Simulation summary

Calculations on a Ga atom (in C2H6Ga; bonded to 2 C, and to Ge of the surface) of reacted GaMe3 (split into C2H6Ga (on Ge) and CH3 (on Ge)) on Ge(100)-(2×1), with one H on each dimer atom (coverage 0.78 per nm²) with PBEsol ΔSCF on r2SCAN+rVV10 geometries (remark: its lab check passed, but had no case like this; its calibration, in a metal, may not carry over; other products may be lower) yield a Ga 2p3/2 core-level binding energy (CLBE, from the surface's pre-adsorption vacuum level, aligned to one measured peak) of 1121.76 eV.
Calculations on the band of the wag of SiH2 bonded to N and O (one mode per cell) at the reacting site before the step O-SiH2(NHtBu)* + H2O → O-SiH2(OH)* + tBuNH2 (earlier: SiH2(NHtBu)2 binds at O-H and loses NHtBu as tBuNH2) on amorphous InGaZnO4 with a surface OH density of 6.9 nm⁻² (cell area 1.2 nm²) with DFT-PBEsol (remark: such values missed their lab check in r2SCAN+rVV10; one small patch, and a learned potential made the glass) yield a harmonic normal-mode frequency of 871 1/cm.
Calculations on a C atom (in C6H18N3Zr; bonded to 3 H and N; one of 6 alike) of the adsorbed product of the step O-H* + Zr(NMe2)4 → O-Zr(NMe2)3* + HNMe2 on hydroxylated wurtzite ZnO(10-10) slab with surface densities of 3.0 terminal OH, 3.0 bridging OH and 3.0 H2O per nm² (adsorbate coverage of 0.75 per nm²) with r2SCAN ΔSCF on r2SCAN+rVV10 geometries (remark: not checked against measurements; the product may have lower forms) yield a shift in C 1s binding energy from C bonded to 3 H and N in gas-phase Zr(NMe2)4 (mean over 8 atoms) of -0.94 eV, an initial-state part of the C 1s shift (relative to C bonded to 3 H and N in gaseous Zr(NMe2)4, a mean over 8 such atoms) of -0.08 eV and a screening part of the C 1s XPS binding-energy shift relative to C bonded to 3 H and one N in gas-phase TDMAZ, averaged over 8 such atoms of -0.86 eV.
With PBE0-D3(BJ)/SMD//B3LYP-D4 with no outer waters, we obtain for the aqueous conversion of [Mn(C6H4O2)2(H2O)]²⁻ (distorted trigonal bipyramidal, sextet, ligand bound by 4 phenolic O) to [Mn(C6H4O2)2(H2O)2]²⁻ (square pyramidal, sextet, ligand bound by 3 phenolic O) (balanced by liquid water; ligand, in any protonation state: catecholate) (remark: not checked against measurements) a standard Gibbs energy change (ΔG°, 25 °C) of 14.1 kJ/mol.
With binary-encounter-Bethe (BEB) theory on G0W0 levels//ωB97X-D3(BJ), we obtain for gaseous WCl4(OiPr)2 (name: tetrachlorodiisopropoxotungsten) (remark: not checked against measurements) a 100 eV total electron ionisation (EI) cross-section of 38.5 Å², a 200 eV total electron ionisation (EI) cross-section of 30.4 Å², a 500 eV total electron ionisation (EI) cross-section of 17.8 Å² and a 1000 eV total electron ionisation (EI) cross-section of 10.7 Å².
With r2SCAN ΔSCF on HSE06 geometries, we obtain for a Si atom (bonded to 1 F at 1.61 Å and 3 Si at 2.36 to 2.44 Å; bonded to the added F; 1.1 Å into the Si from the interface) at a Si dangling bond (backed by three Si) with added F (charge 0; 0.3 Å into the Si from the interface) in a stack of Si2N2O film on the Si(001) substrate (remark: atoms' shifts narrowly missed their lab check; one small model of the interface; the frozen core made Si's shifts 12% too large in test molecules) a Si 2p core-level shift relative to the mean binding energy inside defect-free Si of 1.24 eV.
With DD-PBE0 on HSE06 geometries, we obtain for substitutional Co on the Sn site in tetragonal rutile SnO2 (charge +1, spin 1, about C2v symmetry, nucleus: Sn with 6 O at 2.04 to 2.13 Å, 3.58 Å from the atom with the most spin, mean of 2 alike) (remark: the ground state is unsure; the isotropic part lacks core polarization) a Fermi contact term of the ¹¹⁹Sn hyperfine interaction of -7.32 MHz and an anisotropic ¹¹⁹Sn hyperfine coupling constant b (A∥ = a + 2b) of 0.67 MHz.
With LAK on r2SCAN geometries, we obtain for an O atom (bonded to 1 In and 2 Zn; 3.68 Å from the defect) at interstitial H (charge -1; as a hydroxyl; nearest metals In at 2.4 Å, In at 2.5 Å, In at 2.6 Å, Zn at 2.6 Å and In at 2.9 Å) in amorphous In-Zn-O with In:Zn = 2:1 (remark: such values missed their lab check; a learned potential made the glass; the structure isn't a minimum in HSE06; it may ionize in a larger cell; metals trap two of the electrons, and in HSE06 such forms are almost never as stable as charge +1; includes a lasting rearrangement of the glass) a C_Q (e²qQ/h) of ¹⁷O of 5.31 MHz.
With rev-vdW-DF2, we obtain for an ordered monolayer of the sulfonic acid C6H6O3S (R-SO3H → RSO3* + ½ H2, R = phenyl) on clean cobalt (0001) surface (areal density 4.76 nm⁻², 2-molecule supercell) (remark: not checked against measurements; uncertain by about 0.2 μB) an adsorption-induced change in the spin magnetic moment of the ferromagnetic slab of -0.1 μB per molecule.
Calculations on the reaction SiCl4* → SiCl3* + Cl* on Ni-terminated δ-Ni2Si(100) (axes b < a < c) precovered with 2.9 PF3 per nm² (surface cell area 1.05 nm²) with optB88-vdW//rev-vdW-DF2 (remark: not checked against measurements) yield a reaction energy relative to isolated adsorbed species, without coadsorbate interactions of -1.11 eV.
With PBE0-D3(BJ)//ωB97X-D3(BJ), we obtain for the protolytic elimination of HBr from BHBr2 + H2 to form BH2Br in the gas phase (remark: the same calculation in ωB97M-V missed its lab check on activation energies) a singlet TS enthalpy relative to isolated reactants (T = 298 K) of 99.2 kJ/mol.
With PBEsol on HSE06 geometries, we obtain for substitutional Ir on the In site in cubic In2O3 (charge +1, spin 1/2, on the In site with 6 O at a mean 2.18 Å, about Ci symmetry, nucleus: In with 6 O at 2.11 to 2.22 Å, 3.83 Å from the atom with the most spin, mean of 4 alike) a ¹¹⁵In nuclear quadrupole coupling constant of -131 MHz and a spin density integrated over the atom's Voronoi cell of 0.001 electrons.
With HISS + transition-state theory with a kT/h prefactor, we obtain for an O dangling bond (backed by one Si) near the interface of SiO2 on the polar faces of 4H-SiC (3.3 Å into the amorphous SiO2 from interface 1, the Si face, (0001), of 4H-SiC against SiO2, total charge +1, reaction: among the atoms of O-H + H on an anion, a step that breaks Si-C, O-H and O-H and forms C-H and O-H) (remark: one path at one site in one model; a more direct path may be much lower; an end point may not be fully relaxed; more than one step, with one saddle converged; the same calculation in HSE06 missed its lab check) an order of magnitude, log10(k/s⁻¹), of the forward rate with zero-point vibrational energy correction at 125 °C of -5.1, an order of magnitude, log10(k/s⁻¹), of the forward rate with zero-point vibrational energy correction at 400 °C of 2.5, a common logarithm of the zero-point-corrected back-reaction rate in s⁻¹ at 125 °C of -18.4 and a common logarithm of the zero-point-corrected back-reaction rate in s⁻¹ at 400 °C of -5.4.
Calculations on Zn impurity in cubic molybdenum silicide Mo3Si (space group Pm-3n, no. 223) (Δμi ≤ 0 and vacancy E_f ≥ 0 as the only bounds on the rich limits, no limits from other compounds) with DFT (r2SCAN) (remark: this method missed its lab check; this route is in doubt) yield an equilibrium Ea for Mo-vacancy-assisted diffusion from the ground-state site, Mo-rich of 6.22 eV and an equilibrium activation energy Q for diffusion via Mo vacancies in the Si-rich limit, measured from its lowest-energy site of 4.02 eV.
With PBEsol ΔSCF on r2SCAN+rVV10 geometries, we obtain for a surface Ni atom (bonded to 4 Si, and to O of the adsorbate; 0.1 Å above the adsorbate-free surface's top heavy atom) beside intact adsorbed Si(OEt)4 on clean NiSi(010) (Pnma setting, b the shortest axis) (adsorbate coverage of 0.44 per nm²) (remark: its lab check passed, but had no case like this; the thin slab distorts; the surface is metastable, as it has a lower form; its calibration, in a metal, may not carry over) a Ni 2p3/2 core-level binding energy relative to EF (calibrated against one experimental peak) of 852.85 eV.
Calculations on substitutional Nb in diamond (C) (M_tot = 0 μ_B at q = +1, M_tot = 1 μ_B at q = 0) with hybrid DFT (HSE06) yield a transition level ε(1+/0) measured from the VBM of 2.49 eV and a transition level ε(1+/0) measured down from the CBM of 2.81 eV.
With DD-PBE0, we obtain for H at an interstitial site in amorphous In-Mg oxide (In:Mg = 5:1 at. ratio) (145-atom supercell, sample 6, EF at the CBM, referenced to ½H2) (remark: a learned potential made the glass; the activation energy is too high, to judge by measurements on In-Ga-Zn oxides) a formation plus migration energy for long-range diffusion, from the lowest-energy site, charge state +1 of 0.17 eV.
Calculations on a C atom (bonded to 3 F and C; one of 2 alike) of intact adsorbed hexafluoroacetylacetone (enol) on bare Ta(110) surface (adsorbate coverage of 0.81 per nm²) with r2SCAN on r2SCAN+rVV10 geometries yield an atoms-in-molecules (AIM) charge on C in the ground state of 1.81 e, a final-state Bader charge of C, including the core-hole charge of 0.81 e, a number of electrons gained by the adsorbate on core-hole formation from Bader analysis, which overestimates the charge transfer of 0.59 and a CLS_max − CLS_min for C 1s over like atoms (initial state) of 0.27 eV.
With hybrid DFT (HSE06), we obtain for the C vacancy (V_C) near the Al2O3/4H-SiC(0001) interface (in 4H-SiC, 4.0 Å from Si-face Al2O3/4H-SiC(0001) interface 1, site coordinated by 4 Si) (remark: one site in one model; this method missed its lab check; includes rebonding) a fixed-geometry -1 → -2 level above the valence-band edge of 4H-SiC of 3.57 eV, a reorganization energy in the final charge state, q = -1 → -2 of 0.76 eV, a fixed-geometry -2 → -1 level above the valence-band edge of 4H-SiC of 2.11 eV, a reorganization energy in the final charge state, q = -2 → -1 of 0.70 eV and a 1D configuration coordinate offset ΔQ, charge states -1/-2 of 6.2 amu^½ Å.
With DD-PBE0 on HSE06 geometries, we obtain for substitutional Bi in diamond cubic Si (space group Fd-3m, no. 227) (charge 0, spin 1/2, about Td symmetry, nucleus: Si with 4 Si at 2.36 Å, 6.8 Å from the atom with the most spin, mean of 4 alike) (remark: the cell is far too small for this state; the isotropic part lacks core polarization) an isotropic HFCC of ²⁹Si of -6.53 MHz and a ²⁹Si anisotropic hyperfine parameter b (with A∥ = a + 2b) of -0.12 MHz.
With r2SCAN on HSE06 geometries, we obtain for the Ga-B pair (Ga_Al–B_Al) in wurtzite AlN (space group P63mc, no. 186) (charge +1, spin 1/2, about C1 symmetry, nucleus: Al with 4 N at 1.86 to 1.88 Å, 1.88 Å from the atom with the most spin, the higher in isotropic coupling's size of 2 such) (remark: the isotropic part lacks core polarization) a ²⁷Al Fermi contact coupling A_iso of -29.0 MHz and a ²⁷Al dipolar hyperfine coupling b (A∥ = a_iso + 2b) of 0.95 MHz.
Calculations on the etch step Br2(g) → Br (on 1 O) + Br (on 1 Ti) (Br2 breaking its Br-Br bond) on TiO2 termination of the clean tetragonal SrTiO3(001) surface (1.21 nm² surface cell) with rev-vdW-DF2//r2SCAN+rVV10 (remark: not checked against measurements) yield an adsorption energy of the reactant in the initial state, negative when bound of -0.71 eV and a reaction energy from the separated reactants to the product of -0.61 eV.
With DLPNO-CCSD(T)/CBS//B3LYP-D4 plus ωB97M-V/SMD solvation, we obtain for Si nitride Si-N scission by HF (Si(OH)3-NH2 cluster, aqueous phase) (associative pathway, 4 additional explicit waters, etchant concentration 1 mol/L) (remark: this method missed its lab check; ωB97M-V's Si-N barriers are far below those from measured etch rates) a Gibbs energy of activation at 25 °C taken as the largest increase from the reactants or any preceding minimum of 15.8 kJ/mol and a log10(k_Eyring/s⁻¹) per bond at 25 °C with 1 mol/L etchant of 10.0.
With r2SCAN-D4//ωB97X-D3(BJ), we obtain for the product complex of the gas-phase reaction Hf(MeCp)2(CH3)2 + SiH(NH2)3 → HfH(MeCp)2(CH3) + Si(CH3)(NH2)3 (singlet; second reactant: a molecular model of a hydride on nitride; surface modeled: silicon nitride) (remark: not checked against measurements) a H(298 K) − ΣH(free reactants, 298 K) of -50.9 kJ/mol.